Calculated properties

| compound | functional | remark | result |
|---|---|---|---|
| OH neutral loss (Ga(OH)<sub>3</sub>⁻ → Ga(OH)<sub>2</sub>⁻, gas phase) | ωB97M-V//ωB97X-D3(BJ) | not checked against measurements | D(0 K) 2.76 eV |
| N-transfer step from adsorbed CH<sub>3</sub>N to the Mo(321) surface, CH<sub>3</sub>N* → CH<sub>3</sub>* + N* | RPBE//rev-vdW-DF2 | not checked against measurements | Δ<sub>r</sub>E for separately adsorbed species -0.67 eV |